Simulation summary

Zn8PbGe3Si4P16 [I-4, #82], (112) slab
functional: r2SCAN
surface energy: 1.0 J m⁻²

pyroxene-type BiGaO3, (010) slab
functional: r2SCAN+rVV10
surface energy: 0.8 J m⁻²

Sr7CdAl12O24Se2 [R3m, #160], (01-12) slab
functional: r2SCAN
remark: may be polar
surface energy: 1.3 J m⁻²

Rh-Pd compound RhPd2 [I4/mmm, #139], (102) slab
functional: RPBE
surface energy: 1.4 J m⁻²

Zn8GaSi7Sb16 [I-4], (101) surface
functional: r2SCAN
surface energy: 0.7 J m⁻²

Ca3ZnO [Pm-3m], (211) surface
functional: r2SCAN
surface energy: 0.8 J m⁻²

CaMn2P2 (calcium manganese phosphide) [I4/mmm, #139], (001) slab
functional: r2SCAN
surface energy: 0.6 J m⁻²

Sc3GaN2 [P63/mmc], (20-21) surface
functional: r2SCAN+rVV10
surface energy: 1.7 J m⁻²

Pb2ZrTiO6 (lead zirconium titanium oxide) [I4mm, #107], (100) slab
functional: r2SCAN
surface energy: 1.0 J m⁻²

Li-Pb compound Li3Pb [Fm-3m, #225], (110) slab
functional: r2SCAN
surface energy: 0.6 J m⁻²

Ca-Ga compound Ca3Ga11 [Immm, #71], (011) slab
functional: r2SCAN
surface energy: 0.7 J m⁻²

Zr6Sb2N [C2/m], (20-3) surface
functional: r2SCAN
surface energy: 1.7 J m⁻²

Li3AuS2 (lithium gold sulfide) [Ibam, #72], (121) slab
functional: r2SCAN+rVV10
surface energy: 0.6 J m⁻²

ZrNb2 [I4/mmm], (101) surface
functional: r2SCAN
surface energy: 1.9 J m⁻²

La-Ir-In compound LaIr2In7 [I4/mmm, #139], (001) slab
functional: r2SCAN
surface energy: 0.8 J m⁻²

La-Ir-In compound La2Ir2In [C2/c, #15], (11-3) slab
functional: r2SCAN
surface energy: 1.0 J m⁻²

D019 Mn3Ge, (30-31) slab
functional: r2SCAN
surface energy: 1.3 J m⁻²

Ga24GeSi5O48 [P2/m, #10], (10-1) slab
functional: r2SCAN
surface energy: 0.9 J m⁻²

Y12Co6Si (yttrium cobalt silicide) [Im-3, #204], (100) slab
functional: r2SCAN
surface energy: 1.2 J m⁻²

NbGe (niobium germanide) [P2_13, #198], (201) slab
functional: PBEsol
surface energy: 2.0 J m⁻²

Ca7Mg4CdO12 (calcium magnesium cadmium oxide) [P3m1, #156], (10-11) slab
functional: r2SCAN
surface energy: 0.8 J m⁻²

ScTi8Nb8Sb7O48 [P1], (001) surface
functional: r2SCAN
surface energy: 1.0 J m⁻²

Co4GaGe3 (cobalt gallium germanide) [R3, #146], (11-20) slab
functional: r2SCAN
surface energy: 1.4 J m⁻²

beta-DyAl3 [R-3m, #166], (02-27) slab
functional: r2SCAN
surface energy: 1.4 J m⁻²

Cu2HgGeTeS3 [Cm, #8], (001) slab
functional: r2SCAN
remark: may be polar
surface energy: 0.6 J m⁻²

Hg8Cd3RuTe12 [P1], (111) surface
functional: r2SCAN+rVV10
surface energy: 0.3 J m⁻²

Ti3TaAl2C2 (titanium tantalum aluminum carbide) [P3m1, #156], (0001) slab
functional: r2SCAN+rVV10
surface energy: 2.4 J m⁻²

Ta2OsB2 [P4/mnc], (111) surface
functional: r2SCAN
surface energy: 3.1 J m⁻²

SrCoO2 (strontium cobalt oxide) [Cmcm, #63], (010) slab
functional: r2SCAN
surface energy: 0.8 J m⁻²

Ba-Mg-Bi compound Ba3Mg2Bi4 [C2/m, #12], (10-1) slab
functional: r2SCAN+rVV10
surface energy: 0.6 J m⁻²

Gd6WO12 (gadolinium tungsten oxide) [R-3, #148], (21-31) slab
functional: r2SCAN
surface energy: 0.9 J m⁻²

Zr5Sb3O [P6_3/mcm, #193], (10-12) slab
functional: r2SCAN
surface energy: 1.1 J m⁻²